rev-vdW-DF2 run on chd adsorbed on Mo(110) precovered with 3.6 N(CH3)2 per nm², 1.12 nm² cell, chd: 1,3-cyclohexadiene (remark: the layer rearranges into a higher form than its reference, and a lower one may exist) finished: minimum adsorbate–surface C–Mo distance = 2.22 Å, minimum adsorbate–surface H–Mo distance = 2.08 Å, longest intra-adsorbate C-C bond length = 1.52 Å, d_C–H of the adsorbed species = 1.14 Å
rev-vdW-DF2 run on chd adsorbed on Mo/Si-terminated tetragonal MoSi2(110), chd: 1,3-cyclohexadiene finished: minimum adsorbate–surface C–Mo distance = 2.42 Å, minimum adsorbate–surface C–Si distance = 1.94 Å, minimum adsorbate–surface H–Mo distance = 2.11 Å, longest intra-adsorbate C-C bond length = 1.54 Å, d_C–H of the adsorbed species = 1.15 Å